Calculated properties

According to ωB97X-D3(BJ), gaseous SiH3(NH2)⁺ (doublet, cation of: aminosilane) has a widest H–Si–N angle of 104 deg.